First-principles data

With r2SCAN, we obtain for Ti4Mo3Rh (Pmmm) a real part of the dielectric function at 633 nm of -3.9 and an imaginary part of the dielectric function at 633 nm of 22. With r2SCAN, we obtain for Zr2Pd4ZnAl (P-3m1) a real part of the dielectric function at 633 nm of 4.5 and an imaginary part of the dielectric function at 633 nm of 8.8. With r2SCAN, we obtain for B2 LaCd a real part of the dielectric function at 633 nm of -4.4 and an imaginary part of the dielectric function at 633 nm of 18. Calculations on Co2Pt (Cmcm) with r2SCAN yield a real part of the dielectric function at 633 nm of -11 and an imaginary part of the dielectric function at 633 nm of 31.